Within MACE-MPA-0 (machine-learned potential), Cu2FeAlO4 (P-3m1) is found to have a volume of 11.0 A^3/atom.